O vacancy near the interface of SiO2 on Si3N4 (model 2), at a depth of 4.2 Å in amorphous SiO2 from interface 1, 2-fold coordinated by Si by DFT (r2SCAN) (remark: one site in one model; a metastable level in HSE06; the same calculation in HSE06 missed its lab check) → thermodynamic charge-state transition energy (+2/+1) measured from the valence band top of amorphous Si3N4 0.51 eV